DFT results

[DFT-r2SCAN] Hf5Ge3 (hafnium germanide) (space group P63/mcm, no. 193): bulk modulus = 141 GPa
[DFT-r2SCAN] Hf2TiN2 (hafnium titanium nitride) (space group C2/m, no. 12): bulk modulus = 218 GPa
[DFT-r2SCAN] IrPt2 intermetallic (space group Cmcm, no. 63): bulk modulus = 304 GPa
[DFT-r2SCAN] La3Ni6Zn5 intermetallic (space group Immm, no. 71): bulk modulus = 92 GPa
[DFT-r2SCAN] kappa-phase BHf9W4: bulk modulus = 160 GPa
[DFT-r2SCAN] HfZrN2 (space group P4/mmm): bulk modulus = 273 GPa
[DFT-r2SCAN] ScV2Ga4 (space group I4/mmm): bulk modulus = 110 GPa
[DFT-r2SCAN] Cu6TaNbTe8 (copper tantalum niobium telluride) (space group P-4m2, no. 115): bulk modulus = 34 GPa